DFT results

According to r2SCAN, diffusion of the pair of substitutional Zn and a vacancy on Ni sites along the Σ5 (310)[001] symmetric tilt grain boundary in CsCl-type NiAl (remark: not checked against measurements; a lower path may exist) has a diffusion barrier along [001] of 1.47 eV, a diffusion barrier along [1$\bar{3}$0] of 3.65 eV, a lowest activation energy for migration along the boundary minus that in the bulk of -1.36 eV and a migration barrier in the easiest direction minus the bulk's, plus the segregation energy of -2.48 eV.

At the r²SCAN+rVV10 level, the band of the N-H stretch of hydrogen-bonded NH bonded to two Si (2 modes per cell) on amorphous Si3N4 with 4.3 F and 4.3 NH per nm² (1.2 nm² cell) (remark: such values missed their lab check in r2SCAN+rVV10; one small patch, and a learned potential made the glass) shows an intensity-weighted band center in the harmonic approximation of 3521 cm⁻¹ and a harmonic frequency with H replaced by D of 2574 cm⁻¹.

According to RPBE, V at the Rh(111)/α-Al$_{2}$O$_{3}$(0001) coincidence interface with Al-terminated α-Al$_{2}$O$_{3}$ (1 solute per 0.75 nm², 3:1 surface unit cell match, twist angle 30°, Al$_{2}$O$_{3}$ strain -2.2% and -2.2%) (remark: the same calculation in r2SCAN missed its lab check; an idealized interface, with no sites tried inside the Al2O3; the cell's two interfaces act on each other across the thin layer) has a Rice-Wang change in work of separation per solute atom, solute on the Rh fracture surface (negative if embrittling) of -0.02 eV.

According to r²SCAN+rVV10, the band of the C-C stretch of CH3 bonded to C (mixed with the N-C stretch of CH3 bonded to N; the higher in wavenumber of 2 such; one mode per cell) at the reacting site before the step (O)2Hf(NEtMe)2* + H2O → (O)2Hf(NEtMe)(OH)* + HNEtMe (earlier: Hf(NEtMe)4 binds at O-H and loses NEtMe as HNEtMe, then the grafted group loses NEtMe as HNEtMe to another O-H) on amorphous SiO$_{2}$ surface carrying 4.1 × 10¹⁴ OH/cm² (cell area 1.5 nm²) (remark: one small patch, and a learned potential made the glass) has an average interatomic distance in the bonds that stretch of 1.519 Å, a Cartesian IFC between the bonded atoms in the bond direction of 19.1 eV/Å² and a participation of the named motion in the band of 46 %.

According to transition-state theory with Eckart tunneling on ωB97M-V//ωB97X-D3(BJ), the gas-phase ligand exchange between Ta(N(CH$_{3}$)$_{2}$)5 and SiH$_{2}$Cl$_{2}$ giving Ta(N(CH$_{3}$)$_{2}$)4Cl and SiH$_{2}$ClN(CH$_{3}$)$_{2}$ (remark: not checked against measurements; overstated, as the saddle lies below the reactants) has a log₁₀[k$_{∞}$(100 °C)/(cm³ molec⁻¹ s⁻¹)] of -17.7, a log₁₀[k$_{∞}$(200 °C)/(cm³ molec⁻¹ s⁻¹)] of -17.5, a log₁₀[k$_{∞}$(300 °C)/(cm³ molec⁻¹ s⁻¹)] of -17.3 and a log₁₀[k$_{∞}$(400 °C)/(cm³ molec⁻¹ s⁻¹)] of -17.1.

At the HSE06 level, threefold-coordinated Si (three Si neighbours) with added NH$_{2}$, close to the interface of HfO$_{2}$ on Si(001) (in the silicon layer, 0.7 Å away from interface 2 with HfO$_{2}$, bottom (001) face) (remark: one site in one model; the passivant also bonds to other atoms; its depth differs with its charge) shows a net spin magnetic moment in charge state 0 of 0.00 μB.

At the r2SCAN level, wurtzite ZnO co-doped with Li (25% of cation sites) and Al (25% of cation sites) (0 GPa, one Zn$_{24}$Li$_{12}$Al$_{12}$O$_{48}$ quasirandom supercell, spatially uniform +P to −P switching through P6_3/mmc) (remark: not checked against measurements) shows an energy barrier for polarization reversal of 68.3 meV per formula unit, an energy difference between the reversed and initial states at fixed dopant positions of 1.3 meV per formula unit and a P$_{sp}$ (half the switching charge along c) of 85.4 μC cm⁻².

At the r2SCAN level, a Ga atom (bonded to 5 O; 2.66 Å from the defect) at interstitial H (charge +1; as a hydroxyl; nearest metals Ga at 2.3 Å, Ga at 2.7 Å, In at 2.7 Å, Ga at 2.8 Å and Ga at 2.9 Å) in amorphous indium gallium oxide with an atomic In:Ga ratio of 1:2 (remark: not checked against measurements; a learned potential made the glass; includes a lasting rearrangement of the glass; without the cell's charged background, about 0.2 eV higher per unit of positive charge; with the core hole its sign may differ) shows an initial-state Ga 1s core-level binding energy shift relative to the Ga average in the defect-free film of 0.31 eV and a change in the atom's initial-state Ga 1s binding energy on introducing the defect of -0.05 eV.

At the ωB97M-V/SMD//B3LYP-D4 level, the oxidation of the Si–Ge bond in the SiGe cluster model SiH$_{2}$(OH)-GeH$_{3}$ by H$_{2}$SO$_{5}$ in aqueous solution (+3 explicit H2O, [preassociated etchant] = 1 M, stepwise oxidation) (remark: this method missed its lab check; no saddle was found, so a constrained structure stands in for it) shows an E$_{el}$(TS1) − E$_{el}$(separated reactants) for Si–O bond formation with 2 H transfers of 22.3 kJ/mol.

At the r²SCAN+rVV10 level, a free-standing (101) film of 6 cation layers cut from tetragonal (P42/nmc) HfO2 (indexed on a 3.6 × 3.6 × 5.2 Å cell, with 2 H2O taken up on each face, doped with 1 La for Hf and 1 interstitial H per 45 Å² cell, dopants in the middle layers) (remark: not checked against measurements) shows a mean effective coordination number (ECoN) of La of 7.7, an average bond length d$_{avg}$ at the La site of 2.441 Å, a mean QTAIM charge of La of 2.15 e, a nearest La–H separation of 2.91 Å and a change in bond vectors far from the dopant atoms (mean) of 0.07 Å.

At the HSE06 on r²SCAN geometries level, the P knock-on in indium(III) phosphide in F$\bar{4}$3m, No. 216 (E$_{recoil}$ = 15.7 eV, single run, T = 0 K, N = 144 atoms, CN = 4 (In), PKA direction [-0.08 -1 -0.75], 33° off the PKA→In bond vector, impact parameter b = 0.7 Å to P 4.1 Å ahead) (remark: not checked against measurements) shows a trajectory's peak potential energy above that of the defect-free crystal of 13.23 eV.

According to r²SCAN+rVV10, the etch step O3(g) → O (on 1 Se) + O2 (near the surface, with no covalent bond to it) (O3 breaking its O-O bond) on 1L-WSe$_{2}$ (1.51 nm² surface cell) (remark: its electronic state is in doubt) has a zero-point correction to ΔE$_{r}$, infinitely separated reactants to product of 0.01 eV.